Computed values

At the TM level, Ca2Si3O8 (C2/m) shows a strong-absorption onset (α = 10 μm⁻¹) of 6.004 eV, a power reflection coefficient at 589 nm of 8.809 %, an index of refraction at 589 nm of 1.844, an optical extinction coefficient at a wavelength of 589 nm of 0.000, an index of refraction at 193 nm of 2.159 and an optical extinction coefficient at a wavelength of 193 nm of 0.192.

At the HSE06 level, HfNbN (P4/nmm) shows an elastic stiffness coefficient c33 of 432.9 GPa, an elastic stiffness coefficient c44 of 130.2 GPa, a polycrystalline Poisson's ratio ν (Hill average) of 0.259, a longitudinal acoustic velocity (polycrystalline average) of 5.943 km s⁻¹, a shear sound speed (polycrystalline) of 3.389 km s⁻¹ and a θD from elastic constants of 465.3 K.

According to rev-vdW-DF2, TaTiSe4 (P2/m, monoclinic) has an average Ti-site bond length (6 nearest neighbors) of 2.567 angstrom.

At the GGA-PBEsol level, Cs3H2F (Cmcm, orthorhombic) shows an atomic volume of 28.8 Å³ per atom.